{"formula": "hydrogen-passivated Si₀.₅Ge₀.₅(100)-2×1 surface with a single H bonded to every dimer atom", "case": "etch step (*Ge)2(*SiH)Ge• + COF2(g) → (*Ge)2(*SiH)GeF + COF(g) (the dangling bond taking F from COF2), 1.22 nm² cell", "xc": "r²SCAN+rVV10", "remark": "its k-points omit Γ, so the gap may be too wide; one random arrangement of the alloy", "highest occupied level of the slab (before the step, relative to vacuum) [eV]": -5.01, "lowest unoccupied level of the slab (before the step, relative to vacuum) [eV]": -4.12, "highest occupied level of the slab (after the step, with any gaseous product gone, relative to vacuum) [eV]": -5.38}
{"formula": "hydroxylated (101) face of α-cristobalite (SiO₂) bearing 4.9 Q³ silanols per nm²", "case": "etch step (*O)3SiCl + HCl(g) + H2O(g) → (*O)2SiCl2 + *OH + H2O(g) (HCl breaking the Si-O back bond, with H2O as the proton's relay), 1.63 nm² cell", "xc": "r²SCAN+rVV10", "highest occupied level of the slab (before the step, relative to vacuum) [eV]": -8.23, "lowest unoccupied level of the slab (before the step, relative to vacuum) [eV]": -1.58, "change in the cell's outward dipole (at the transition state, from the surface before the step) [e Å]": 0.24}
{"formula": "AlN(101̄0) slab whose top Al atoms each carry one NH₂ and whose top N atoms each carry one H", "case": "reaction N-AlMeCl* + H → N-AlMe* + HCl (ligand's removal by a hydrogen atom; following N-H* + AlMe2Cl → N-AlMeCl* + CH4; the grafted Al is bonded to one N and one NH2 of the surface), 0.93 nm² cell", "xc": "r²SCAN+rVV10", "highest occupied level of the slab (before the step, relative to vacuum) [eV]": -5.77, "lowest unoccupied level of the slab (before the step, relative to vacuum) [eV]": -1.58, "highest occupied level of the slab (after the step, with any gaseous product gone, relative to vacuum) [eV]": -3.33, "lowest unoccupied level of the slab (after the step, with any gaseous product gone, relative to vacuum) [eV]": -1.80}
{"formula": "hydroxylated α-Al₂O₃(0001), with 15.3 bridging OH per nm²", "case": "reaction O-H* + B(OiPr)3 → O-B(OiPr)2* + iPrOH (first ligand exchange), 1.37 nm² cell", "xc": "r²SCAN+rVV10", "highest occupied level of the slab (before the step, relative to vacuum) [eV]": -5.57, "lowest unoccupied level of the slab (before the step, relative to vacuum) [eV]": -0.60, "highest occupied level of the slab (after the step, with any gaseous product gone, relative to vacuum) [eV]": -5.29, "lowest unoccupied level of the slab (after the step, with any gaseous product gone, relative to vacuum) [eV]": -0.44}
{"formula": "(0001)-oriented 4H-SiC in which every outermost silicon atom carries one hydrogen atom", "case": "etch step (*C)3Si• + SF4(g) → (*C)3SiF + SF3(g) (the dangling bond taking F from SF4), 0.98 nm² cell", "xc": "r²SCAN+rVV10", "remark": "a structure isn't fully relaxed; on the hexagonally stacked one of this polytype's two terraces", "highest occupied level of the slab (after the step, with any gaseous product gone, relative to vacuum) [eV]": -6.31, "lowest unoccupied level of the slab (after the step, with any gaseous product gone, relative to vacuum) [eV]": -3.49, "change in the cell's outward dipole (after the step, with any gaseous product gone, from the surface before the step) [e Å]": -0.10}
{"formula": "Br-terminated Ge(111) (one Br per surface Ge atom)", "case": "etch step (*Ge)3GeBr + Br2(g) → (*Ge)2GeBr2 + *GeBr (Br2 breaking the Ge-Ge back bond), 1.25 nm² cell", "xc": "r²SCAN+rVV10", "remark": "its k-points omit Γ, so the gap may be too wide", "highest occupied level of the slab (before the step, relative to vacuum) [eV]": -5.82, "lowest unoccupied level of the slab (before the step, relative to vacuum) [eV]": -4.51}
{"formula": "bare (110) face of InP", "case": "reaction H2S(g) → SH* + H* (dissociative adsorption; SH goes to the In atom and H to the P atom) at two top atoms that face each other across a trough (bare In and bare P), 1.47 nm² cell", "xc": "r²SCAN+rVV10", "remark": "its k-points omit Γ, so the gap may be too wide", "highest occupied level of the slab (before the step, relative to vacuum) [eV]": -5.61, "lowest unoccupied level of the slab (before the step, relative to vacuum) [eV]": -3.66}
{"formula": "β-Si₃N₄(0001) terminated with 6.0 NH₂ and 6.0 NH groups per nm²", "case": "reaction N-H* + AlH3(NMe3) → N-AlH2(NMe3)* + H2 (first ligand exchange), 1.50 nm² cell", "xc": "r²SCAN+rVV10", "highest occupied level of the slab (after the step, with any gaseous product gone, relative to vacuum) [eV]": -4.01, "lowest unoccupied level of the slab (after the step, with any gaseous product gone, relative to vacuum) [eV]": -0.45, "change in the cell's outward dipole (after the step, with any gaseous product gone, from the surface before the step) [e Å]": 0.19}